Computed values

rhombohedral Pt4Bi7Sb (R3, #146) | vdW-DF-cx | density of electronic states g(E) within roughly 0.4 eV on either side of the Fermi level 0.355 states/eV per atom
tetragonal Co2NiFe (P4/mmm, #123) | DFT-PBE | density of electronic states g(E) within roughly 0.4 eV on either side of the Fermi level 0.959 states/eV per atom | spin polarization near E_F -52.90 % | Hill-averaged shear modulus G_H 92.92 GPa | Young's modulus (Voigt–Reuss–Hill average) 241.0 GPa | highest Gamma-point phonon wavenumber of the calculated cell 277.0 cm-1 | maximum local spin moment 2.696 Bohr magnetons